Simulation summary

* hydroxyl-terminated wurtzite ZnO(0001) with bridging OH at a surface density of 5.6 nm⁻², surface Zn atom (bonded to 3 O, and to O of the adsorbate; 1.4 Å below the adsorbate-free surface's top heavy atom; one of 2 alike) beside reacted acetylacetone (enol) (split into C5H7O2 (on Zn) and H (on O)), coverage = 0.92/nm2: r2SCAN ΔSCF on r2SCAN+rVV10 geometries (remark: the slab has an unscreened polarization field; other products may be lower) final-state (screening) part of the Zn 2p3/2 shift (relative to the substrate's own line) 0.09 eV